Calculated properties

When UFeSi (Pnma, No. 62) is calculated with hybrid DFT (HSE06), the average DOS within approximately ±0.4 eV of the Fermi level is 0.931 states/eV per atom.
We ran hybrid DFT (HSE06) on Bi_W (site 1 of 3) in Nb3W3Mo (Cm, No. 8) (site fraction 1/12) and found that its average DOS within approximately ±0.4 eV of the Fermi level is 0.540 states/eV per atom.